Computed values

o-hafnium oxide (Pca21), magnesium-silicon pair (MgHf–SiHf), charge -3, spin 1/2, about C1 symmetry, nucleus: O with 1 Si at 1.67 Å, 1 Mg at 2.11 Å and 1 Hf at 2.14 Å, 1.67 Å from the atom with the most spin by r2SCAN on HSE06 geometries (remark: the electron may be partly the host's own) -> integrated spin magnetization in the atom's Voronoi volume 0.055 electrons
diamond cubic Si (Fd-3m), Zn on Si's site next to interstitial Ni, charge 0, spin 1, about C3v symmetry, nucleus: Si with 4 Si at 2.34 to 2.37 Å and 1 Ni at 2.59 Å, 2.59 Å from the atom with the most spin, mean of 3 alike by PBEsol on HSE06 geometries (remark: the ground state is unsure) -> integrated spin magnetization in the atom's Voronoi volume 0.010 electrons
4H-SiC (P63mc), Mg on Si's site next to vanadium (V, which isn't a vacancy) on Si's site, 4H polytype, charge +1, spin 1, on the hexagonal site of Si and the quasi-cubic site of Si, about Cs symmetry, nucleus: C with 3 Si at 1.85 to 1.86 Å and 1 Mg at 2.16 Å, 3.41 Å from the atom with the most spin by r2SCAN on HSE06 geometries -> integrated spin magnetization in the atom's Voronoi volume 0.322 electrons
β-gallium oxide (C2/m), substitutional selenium on the oxygen site (SeO), charge +3, spin 1/2, on the O site with 3 Ga at a mean 1.91 Å, about C1 symmetry, nucleus: Se with 1 O at 1.78 Å and 3 Ga at 2.51 to 2.89 Å, part of the defect and with the most spin by HSE06 (remark: this charge is never the stable one) -> integrated spin magnetization in the atom's Voronoi volume 0.583 electrons, s-projected spin magnetization within the atom's PAW sphere 0.010 electrons, p-projected spin magnetization within the atom's PAW sphere 0.418 electrons, atomic d spin population ρd (PAW sphere) 0.004 electrons
zinc-blende Si0.5Ge0.5, substitutional technetium on the silicon site (TcSi), an ordered alloy, charge 0, spin 1/2, about D2d symmetry, nucleus: Ge with 4 Si at 2.40 to 2.41 Å, 6.06 Å from the atom with the most spin, mean of 8 alike by DD-PBE0 on HSE06 geometries -> integrated spin magnetization in the atom's Voronoi volume -0.001 electrons
HfZrO4 (Pc), Ta on Hf's site next to interstitial O, polar orthorhombic phase, Hf and Zr in alternate (001) planes, charge -2, spin 1/2, about C1 symmetry, nucleus: Hf with 8 O at 2.10 to 2.59 Å, 3.32 Å from the atom with the most spin by HSE06 -> integrated spin magnetization in the atom's Voronoi volume 0.022 electrons, atomic d spin population ρd (PAW sphere) 0.016 electrons
carbon (Fd-3m), boron-tin pair (BC–SnC), charge 0, spin 1/2, about C3v symmetry, nucleus: Sn with 6 C at 1.89 to 2.56 Å and 1 B at 1.94 Å, part of the defect, 1.94 Å from the atom with the most spin by HSE06 -> integrated spin magnetization in the atom's Voronoi volume 0.160 electrons, s-projected spin magnetization within the atom's PAW sphere 0.031 electrons, p-projected spin magnetization within the atom's PAW sphere 0.230 electrons, atomic d spin population ρd (PAW sphere) 0.025 electrons, Nf↑ − Nf↓ in the atom's PAW sphere 0.005 electrons
zircon-type hafnium silicate, fluorine-yttrium pair (FO–YHf), charge -1, spin 1/2, about Cs symmetry, nucleus: Y with 7 O at 2.20 to 2.37 Å and 1 F at 2.34 Å, part of the defect, 4.19 Å from the atom with the most spin by DD-PBE0 on HSE06 geometries (remark: this charge is never the stable one) -> integrated spin magnetization in the atom's Voronoi volume 0.000 electrons
Si2N2O (Cmc21), Mn on Si's site, charge +1, spin 1, about C1 symmetry, nucleus: Mn with 1 O at 1.68 Å and 3 N at 1.75 to 1.76 Å, part of the defect and with the most spin by r2SCAN on HSE06 geometries -> integrated spin magnetization in the atom's Voronoi volume 1.784 electrons
zircon-type ZrSiO4, lanthanum-lanthanum pair (LaZr–LaZr), charge -1, spin 1/2, about Cs symmetry, nucleus: La with 8 O at 2.27 to 2.49 Å, part of the defect, 2.39 Å from the atom with the most spin by PBEsol on HSE06 geometries -> integrated spin magnetization in the atom's Voronoi volume 0.012 electrons
monoclinic zirconia, niobium-strontium pair (NbZr–SrZr), charge 0, spin 1/2, about C1 symmetry, nucleus: Sr with 7 O at 2.34 to 2.47 Å, part of the defect, 2.38 Å from the atom with the most spin by r2SCAN on HSE06 geometries (remark: this charge is never the stable one) -> integrated spin magnetization in the atom's Voronoi volume 0.017 electrons
cubic yttrium oxide (Ia-3), fluorine-zirconium pair (FO–ZrY), charge -1, spin 1/2, on the Y site with 6 O at a mean 2.28 Å, about C1 symmetry, nucleus: Y with 6 O at 2.23 to 2.36 Å, 3.76 Å from the atom with the most spin by PBEsol on HSE06 geometries -> integrated spin magnetization in the atom's Voronoi volume 0.111 electrons
A-lanthanum oxide, zirconium-hydrogen pair (Zr_La–H_i), charge +1, spin 1/2, about C1 symmetry, nucleus: La with 7 O at 2.34 to 2.84 Å, 4.78 Å from the atom with the most spin by HSE06 (remark: this charge is never the stable one) -> integrated spin magnetization in the atom's Voronoi volume 0.005 electrons, s-projected spin magnetization within the atom's PAW sphere 0.001 electrons, atomic d spin population ρd (PAW sphere) 0.002 electrons, Nf↑ − Nf↓ in the atom's PAW sphere 0.001 electrons
diamond-cubic germanium, manganese interstitial defect (Mn_i), at the measured lattice, charge +1, spin 2, about C3v symmetry, nucleus: Ge with 4 Ge at 2.44 to 2.45 Å, 6.32 Å from the atom with the most spin, mean of 6 alike by DD-PBE0 on HSE06 geometries -> integrated spin magnetization in the atom's Voronoi volume -0.002 electrons
wurtzite gallium nitride (P63mc), manganese-scandium pair (MnGa–ScGa), charge 0, spin 2, about Cs symmetry, nucleus: Mn with 4 N at 1.92 to 2.04 Å, part of the defect and with the most spin by PBEsol on HSE06 geometries -> integrated spin magnetization in the atom's Voronoi volume 3.515 electrons
alpha-quartz silica, hafnium-zirconium pair (HfSi–ZrSi), charge -1, spin 1/2, about C1 symmetry, nucleus: Zr with 4 O at 1.97 to 2.00 Å, part of the defect and with the most spin by DD-PBE0 on HSE06 geometries (remark: a lower, rearranged state exists) -> integrated spin magnetization in the atom's Voronoi volume 0.460 electrons
zinc-blende indium phosphide, indium on the phosphorus site (InP), charge +1, spin 3/2, about Td symmetry, nucleus: In with 4 P at 2.55 to 2.57 Å, 6.49 Å from the atom with the most spin, mean of 12 alike by DD-PBE0 on HSE06 geometries -> integrated spin magnetization in the atom's Voronoi volume 0.014 electrons
wurtzite AlN (P63mc), B on Al's site next to S on N's site, charge 0, spin 1/2, about Cs symmetry, nucleus: Al with 4 N at 1.87 to 1.93 Å, 3.09 Å from the atom with the most spin, mean of 2 alike by PBEsol on HSE06 geometries (remark: this charge is never the stable one) -> integrated spin magnetization in the atom's Voronoi volume 0.015 electrons
corundum (alumina), fluorine-nitrogen pair (FO–NO), charge +1, spin 1/2, about C1 symmetry, nucleus: F with 3 Al at 1.89 to 2.16 Å, part of the defect, 2.66 Å from the atom with the most spin by r2SCAN on HSE06 geometries -> integrated spin magnetization in the atom's Voronoi volume -0.001 electrons
argutite (germanium dioxide), aluminum-silicon pair (AlGe–SiGe), charge 0, spin 1/2, about Cs symmetry, nucleus: Si with 6 O at 1.75 to 1.94 Å, part of the defect, 1.94 Å from the atom with the most spin by DD-PBE0 on HSE06 geometries -> integrated spin magnetization in the atom's Voronoi volume -0.011 electrons
rutile TiO2 (P42/mnm), Pd on Ti's site, charge +1, spin 1/2, about C1 symmetry, nucleus: Ti with 6 O at 1.80 to 2.16 Å, 2.16 Å from the atom with the most spin by DD-PBE0 on HSE06 geometries (remark: a lower, rearranged state exists) -> integrated spin magnetization in the atom's Voronoi volume -0.015 electrons
beta-silicon nitride, silver interstitial defect (Ag_i), charge -2, spin 1/2, about Cs symmetry, nucleus: Si with 4 N at 1.69 to 1.75 Å, 3.2 Å from the atom with the most spin, mean of 2 alike by PBEsol on HSE06 geometries (remark: this charge is never the stable one) -> integrated spin magnetization in the atom's Voronoi volume 0.010 electrons
zinc-blende gallium phosphide, oxygen-hydrogen pair (O_P–H_i), charge +1, spin 1/2, about Cs symmetry, nucleus: Ga with 1 H at 2.19 Å and 3 P at 2.33 to 2.34 Å, with the most spin by PBEsol on HSE06 geometries (remark: this charge is never the stable one) -> integrated spin magnetization in the atom's Voronoi volume 0.238 electrons
rutile SnO2 (P42/mnm), Zn on Sn's site next to Zn on Sn's site, charge -3, spin 1/2, about Cs symmetry, nucleus: Sn with 6 O at 2.00 to 2.10 Å, 2.1 Å from the atom with the most spin by r2SCAN on HSE06 geometries -> integrated spin magnetization in the atom's Voronoi volume -0.007 electrons